{"formula": "TaScNi2O6", "sg": "R3", "case": "T = 600 K", "xc": "r2SCAN+U", "lattice thermal conductivity (a) [W/(m K)]": 4.5, "lattice thermal conductivity (b) [W/(m K)]": 4.5, "lattice thermal conductivity (c) [W/(m K)]": 4.4}
{"formula": "BaCrP2O8", "sg": "P-3", "xc": "HSE06", "electronic permittivity": 3.68, "refractive index": 1.92, "birefringence": 0.085, "reflectance below the gap": 0.099, "electronic polarisability [Å³ per formula unit]": 17.3}